crystal  space group  method  remark  HSE06 Raman shift of the most intense line above 50 cm⁻¹ [cm^-1]
rhombohedral scandium indium sulfide ScIn₃S₆  R3, rhombohedral  HSE  with a line 78% as strong at 145 cm⁻¹  225
monoclinic Al₂Si₂O₇  C2/c, monoclinic  HSE  with a line 68% as strong at 174 cm⁻¹  495